Computed values

## ZrPbO4 [P2/c], wavelength: 248, thickness: 2000, diameter: 50, bias: 3, gap: HSE06, bands: semilocal
HSE06, with r²SCAN's spin-orbit correction results
calculated photodiode Eg: 3.31 eV

## AlB2-type VB2
DFT-r2SCAN results
net spin moment: 0.00 μ_B/atom

## tetradymite-type Bi2Te2Se
DFT-HSE06 results
min[E_CB2(k) − E_CB1(k)] for k near the CBM (HSE06, up to 5 eV): 0.73 eV
average in-plane electron effective mass (HSE06): 0.159 mₑ

## AuRh3La4 [Pmm2]
r²SCAN, with independent particles results
film extinction coefficient at 248 nm: 2.36
index of refraction of the film at 248 nm: 1.59